First-principles data

At the DFT-r2SCAN level, a (001)-oriented Pt2Au2Cu3 surface (P-1) (t_film = 12.3 Å) shows a computed band gap of 0.0 eV.